Calculated properties

N$_{2}$OZr$_{2}$ (C2/m) by DFT (PBEsol) -> volume 12.0 Å³ per atom
B2 TiRu (Pm-3m) by r2SCAN meta-GGA -> reflectance at 589 nm 59.51 %, extinction coefficient at 589 nm 3.380, refractive index at 193 nm 0.844
WIr2Co (I4/mmm) by WC (remark: doubtful: it includes the strain energy of another functional's geometry) -> energy relative to the Amm2 structure 50.79 meV/atom
CuGaInO$_{4}$ (R3m) by DFT-LDA -> density of states within about 0.2 eV of the Fermi level 0.268 states/eV per atom, spin polarisation near the Fermi level -95.37 %, largest spin moment on one atom 0.596 μB
OsTa$_{3}$ (Pm$\bar{3}$n) by OFR2 -> density of states within about 0.2 eV of the Fermi level 0.580 states/eV per atom
CaMgP$_{4}$Sn$_{2}$ (I$\bar{4}$) by r2SCAN meta-GGA -> computed smallest direct gap 1.591 eV
Ba$_{2}$F$_{2}$MgSe$_{2}$ (P$\bar{4}$m2), using the Ba$_{2}$CdSe$_{2}$F$_{2}$ cell parameters by SevenNet-0+D3(BJ) (machine-learned potential) -> elastic constant C44 26.53 GPa, Poisson's ratio (Hill average) 0.288, longitudinal speed of sound in a polycrystal 3.975 km/s, transverse speed of sound in a polycrystal 2.169 km/s, elastic Debye temperature 246.1 K
CdAlPTe (R3m) by HSE12 -> computed band gap 1.50 eV
BInNP (C2/m) by MGGAC -> computed smallest direct gap 1.989 eV
C2H6Mg (P21/c) by r²SCAN+SOC (remark: doubtful: it includes the strain energy of another functional's geometry) -> formation energy -0.16 eV per atom
AgAs$_{2}$Cs$_{5}$ (R$\bar{3}$m) by DFT (PBEsol) -> bulk modulus 16 GPa
C4H9NO4Se (Pc), at 2 GPa by PBEsol+D3 -> computed band gap 3.73 eV
magnesium telluride (MgTe) (F$\bar{4}$3m), -0.5% (110) biaxial strain by DFT (PBEsol) (remark: without LO-TO splitting) -> highest zone-center phonon 241 cm⁻¹; vs observed: unstrained MgTe (phase not stated): zone-centre TO phonon = 235 cm⁻¹ (300 K, Raman spectroscopy)
Pb$_{3}$SnTe$_{6}$Zn$_{2}$ (P3m1) by HSE06 hybrid DFT (remark: doubtful: it includes the strain energy of another functional's geometry) -> formation energy -0.33 eV per atom
Cu$_{6}$Ir (R$\bar{3}$m), +1% axial strain in the [0001] direction by r2SCAN meta-GGA -> density of states within about 0.2 eV of the Fermi level 0.377 states/eV per atom, energy relative to the unstrained cell 0.963 meV/atom, uniaxial stress, positive in tension 2.729 GPa
MoTaW$_{5}$ (Fmm2), -3% (001) biaxial strain by r2SCAN meta-GGA -> longest distance from Ta to its first shell of neighbours 2.834 Å, strain normal to the (001) plane 2.700 %
Ba2CaSe2F2 (P-4m2) by r2SCAN meta-GGA (remark: doubtful) -> hole mass (harmonic mean over directions) 1.159 m_e
C$_{3}$H$_{12}$GaN (R3m) by HSE06+D3(BJ) -> computed band gap 6.83 eV
Mn3Si (Pm-3n) by PBEsol+DMFT -> largest lasting moment of a d shell in the paramagnet 1.081 μB, largest instantaneous moment of a d shell 2.239 μB, mass enhancement of the quasiparticles 2.347
Cd3Mg5Se4Te4 (R3m) by r2SCAN meta-GGA -> volume 30.6 Å³ per atom
Cu$_{6}$F$_{8}$Sr (R$\bar{3}$), +1.5% (0001) biaxial strain by DFT (PBEsol) -> electron effective mass 1.06 electron masses
CrAg7 (I4/mmm) by DFT (PBEsol) (remark: not the ground state) -> formation energy 0.17 eV per atom
diniobium nitride (Nb$_{2}$N) (I4$_{1}$/amd), using the Mo$_{2}$N cell parameters by vdW-DF3-opt2 -> density of states within about 0.2 eV of the Fermi level 0.449 states/eV per atom
C$_{2}$Ge$_{2}$Si$_{3}$Sn (Cm) by WC -> volume 16.3 Å³ per atom